Simulation summary

With r2SCAN meta-GGA, we obtain for Rb2KNbOF5 [I4mm] a theoretical bandgap of 1.73 eV.
With r2SCAN+rVV10, we obtain for TiS2 [R-3m] a theoretical bandgap of 0.09 eV. As measured, TiS2 (C6, P-3m1) has an optical gap of 0.7 eV (298 K, Ti1+xS2, x near 0).
Calculations on triclinic C7H9N2NaO6 [P-1] with HSE06 hybrid DFT yield a theoretical bandgap of 2.17 eV.
With r2SCAN meta-GGA, we obtain for cubic CuEu [Pm-3m] a theoretical bandgap of 0.00 eV.